First-principles data

[HSE06] Mg2GeS4 (Fd-3m): enthalpy of formation = -0.98 eV per atom
[r2SCAN] La3SnO2 (I4/mmm): enthalpy of formation = -2.46 eV per atom
[PBEsol] MgHg2S3 (Cc): enthalpy of formation = -0.58 eV per atom
[vdW-DF-C09] Pb7Se3Te4 (R-3m), R-3m order with 14% unlike pairs (remark: doubtful: it includes the strain energy of another functional's geometry): enthalpy of formation = -0.49 eV per atom